Computed values

We ran LC-ωPBE-D3(BJ)/SMD//B3LYP-D4 on the Si(CH₃)₂(OH)-OSi(OH)₃ + H2O reaction (aqueous, NH₃-assisted, Si-O cleavage, low-k OSG cluster model) (plus 3 explicit H2O, etchant conc. 1 M, proceeding associatively) (remark: this method missed its lab check) and found that its ΔG(separated reactants → reactant complex) at 25 °C is 7.9 kJ mol⁻¹, its Gibbs free energy of the intermediate (adduct) relative to the separated reactants at 25 °C is 71.7 kJ mol⁻¹, its ΔG_TS2 relative to the free reactants (Si-O breaking, T = 25 °C) is 90.8 kJ mol⁻¹ and its Gibbs free energy of the product complex relative to the separated reactants at 25 °C is 29.3 kJ mol⁻¹.